Q: What does PBE give for Al3NP2 in P3m1?
A: The formation energy is -0.58 eV per atom.

Task: estimate the PBEsol result for FeV in Cmmm.
Answer: magnetic moment 0.00 μB per atom
Measurements on FeV (CuZn type, Pm-3m) find a saturation moment per atom of 0.49 μB (0 K, ordered state).